Simulation summary

PBEsol predicts that C1 Si1 V1 W1 (Pmm2) has a bulk modulus B<sub>0</sub> of 239 GPa.
PBEsol+D3(BJ) predicts that Ag1 Cl3 Na2 (Immm) ((001) biaxial strain, ε = +1%) has a wavenumber of the lowest-lying optical phonon at the Brillouin zone centre (negative if imaginary) of 53.52 cm⁻¹.